Within DD-r2SCAN, an Ir atom occupying a Hf lattice site in monoclinic hafnium oxide (space group P2$_{1}$/c, no. 14) (net spin 0 μB at charge +1 and 1 μB at charge 0) (remark: the spin is unsure; a lower electronic state was found; such values missed their lab check) is found to have a vertical emission energy if radiative (electron capture at charge +1) of 3.15 eV and a vertical photoionization energy (electron release from charge 0) of 6.12 eV.

An oxygen–silicon divacancy (Vac$_{\mathrm{O}}$–Vac$_{\mathrm{Si}}$) in alpha-quartz silica (space group P3$_{2}$21, no. 154) (net spin 0 μB at charge 0 and 1 μB at charge -1, in a metastable form at charge -1) was studied in DD-r2SCAN (remark: a lower electronic state was found; such values missed their lab check), where its vertical emission energy if radiative (electron capture at charge 0) equals 0.26 eV, its vertical photoionization energy (electron release from charge -1) equals 9.78 eV, its vertical emission energy if radiative (hole capture at charge -1) equals 0.80 eV and its vertical photoionization energy (hole release from charge 0) equals 10.33 eV.

A nitrogen–silicon divacancy (Vac$_{\mathrm{N}}$–Vac$_{\mathrm{Si}}$) in beta-silicon nitride (space group P6$_{3}$/m, no. 176) (on the N site with 3 Si neighbours at a mean 1.73 Å, net spin 3 μB at charge +2 and 2 μB at charge +1) was studied in HSE (remark: the same atoms are lower as another defect; the spin is unsure; such energies were too low in their lab check), where its vertical emission energy if radiative (electron capture at charge +2) equals 4.68 eV and its vertical photoionization energy (hole release from charge +2) equals 1.09 eV.

Within DD-r2SCAN, a substitutional Ni dopant in diamond cubic silicon (net spin 0 μB at charge 0 and 1 μB at charge -1) (remark: the spin is unsure; such values missed their lab check) is found to have a vertical emission energy if radiative (electron capture at charge 0) of 0.39 eV, a vertical photoionization energy (electron release from charge -1) of 0.67 eV, a vertical emission energy if radiative (hole capture at charge -1) of 0.48 eV and a vertical photoionization energy (hole release from charge 0) of 0.76 eV.

Within r²SCAN, Se on O's site in α-Al2O3 (space group R-3c) (net spin 1 μB at charge +3 and 0 μB at charge +2, in a metastable form at charge +3 and +2) (remark: one charge is never the lowest (negative U); such energies were too low in their lab check) is found to have a vertical emission energy if radiative (electron capture at charge +3) of 3.17 eV and a vertical photoionization energy (hole release from charge +3) of 3.98 eV.